Calculated properties

Crystal  Space group  Case  Functional  Remark  Result
ordered Hf₀.₅Zr₀.₅O₂  Pc  Ta-for-Hf substitution, polar orthorhombic phase, Hf and Zr in alternate (001) planes, charge +1, atom: Zr with 7 O at 2.08 to 2.26 Å, 3.7 Å from the defect  HSE06 ΔSCF on r2SCAN geometries  such values missed their lab check, which had only other elements  core-level Zr 3d binding-energy shift (relative to the perfect crystal) 0.23 eV
monoclinic zirconium(IV) oxide  P2₁/c  C–C complex (C_{O}–C_{O}), charge -2, on the O site with 4 Zr at 2.15 to 2.27 Å and the O site with 3 Zr at 2.05 to 2.16 Å, atom: Zr with 5 O at 2.04 to 2.51 Å and 2 C at 2.13 to 2.19 Å, 2.1 Å from the defect  HSE06 ΔSCF on r2SCAN geometries  such values missed their lab check, which had only other elements  core-level Zr 3d binding-energy shift (relative to the perfect crystal) -2.31 eV
ZrO₂/SiO₂ gate stack on Si(001)  -  Zr atom (bonded to 5 O at 1.90 to 2.21 Å; 2.8 Å into the amorphous ZrO2 from the SiO2/ZrO2 interface nearest the channel's lower face) in a stack  r2SCAN ΔSCF on HSE06 geometries  atoms' shifts narrowly missed their lab check; one small model of the interface; a final state kept from drawing electrons into an empty level  core-level Zr 3d binding-energy shift (relative to the mean line inside the amorphous ZrO2) -0.06 eV
amorphous ZrO₂ layer between (001)-oriented TiN electrodes with an additional 5.2 oxygen atoms per square nanometre  -  Zr atom (bonded to 6 O at 2.07 to 2.24 Å and 1 N at 2.71 Å; 2.7 Å into the amorphous ZrO2 from the electrode's outer plane) in a stack  PBEsol ΔSCF on r2SCAN geometries  atoms' shifts narrowly missed their lab check; one small model of the interface; the shift's zero is unsure by a few tenths of an eV  core-level Zr 3d binding-energy shift (relative to the mean line 3 to 5.5 Å from the metal in the amorphous ZrO2) 0.15 eV; initial-state part of the Zr 3d shift (relative to the mean line 3 to 5.5 Å from the metal in the amorphous ZrO2) 0.27 eV; final-state (screening) part of the Zr 3d shift (relative to the mean line 3 to 5.5 Å from the metal in the amorphous ZrO2) -0.12 eV
layer of (100)-oriented o-Hf₀.₅Zr₀.₅O₂ with an amorphous SiO₂ underlayer  -  Zr atom (bonded to 7 O at 2.02 to 2.31 Å; 2.2 Å from the defect's centre; 6.3 Å into the orthorhombic Hf0.5Zr0.5O2 from the interface) at an O vacancy (charge +2; 5.7 Å into the orthorhombic Hf0.5Zr0.5O2 from the interface) in a stack  r2SCAN ΔSCF on HSE06 geometries  atoms' shifts narrowly missed their lab check; one small model of the interface; the alloy is an ordered stand-in; atoms move off their sites; the defect has rebonded away from its first site  core-level Zr 3d binding-energy shift (relative to the same atom without the defect) 0.38 eV
layer of (100)-oriented o-Hf₀.₅Zr₀.₅O₂ with an amorphous Al₂O₃ underlayer  -  Zr atom (bonded to 7 O at 1.99 to 2.53 Å; 1.1 Å into the orthorhombic Hf0.5Zr0.5O2 from the interface) in a stack  r2SCAN ΔSCF on HSE06 geometries  atoms' shifts narrowly missed their lab check; one small model of the interface; the alloy is an ordered stand-in  core-level Zr 3d binding-energy shift (relative to the mean line inside the orthorhombic Hf0.5Zr0.5O2) -0.06 eV
ZrSiO4  I41/amd  N on O's site, charge -1, atom: Zr with 1 N at 2.03 Å and 7 O at 2.15 to 2.35 Å, 2.0 Å from the defect  HSE06 ΔSCF on r2SCAN geometries  such values missed their lab check, which had only other elements  core-level Zr 3d binding-energy shift (relative to the perfect crystal) -1.18 eV
α-quartz silicon(IV) oxide  P3₂21  Zr–H complex (Zr_{Si}–Hᵢ), charge +1, atom: Zr with 4 O at 1.91 to 2.13 Å, part of the defect  r2SCAN ΔSCF  such values missed their lab check, which had only other elements  core-level Zr 3d binding-energy shift (relative to Zr on Si's site at charge 0) 1.59 eV; initial-state part of the Zr 3d shift (relative to Zr on Si's site at charge 0) 1.65 eV; final-state (screening) part of the Zr 3d shift (relative to Zr on Si's site at charge 0) -0.06 eV
amorphous ZrO₂/amorphous Al₂O₃ heterostructure  -  Zr atom (bonded to 6 O at 2.02 to 2.32 Å; 2.4 Å from the defect's centre; 5.0 Å into the amorphous ZrO2 from the interface) at an O vacancy (charge +1; spin moment 1 μB; 3.1 Å into the amorphous ZrO2 from the interface) in a stack  HSE06 ΔSCF  atoms' shifts narrowly missed their lab check; one small model of the interface; the mean of any spin-split line; includes a wider rearrangement of the stack; includes a move of the unpaired electrons, which photoemission may not show  core-level Zr 3d binding-energy shift (relative to the mean line inside the amorphous ZrO2 without the defect) -0.38 eV
Hf₀.₅Zr₀.₅O₂/SiO₂ gate stack on Si(001)  -  Zr atom (bonded to 7 O at 2.03 to 2.36 Å; 3.0 Å into the amorphous Hf0.5Zr0.5O2 from the SiO2/Hf0.5Zr0.5O2 interface nearest the channel's lower face) in a stack  r2SCAN ΔSCF on HSE06 geometries  atoms' shifts narrowly missed their lab check; one small model of the interface; a final state kept from drawing electrons into an empty level  core-level Zr 3d binding-energy shift (relative to the mean line inside the amorphous Hf0.5Zr0.5O2) 0.27 eV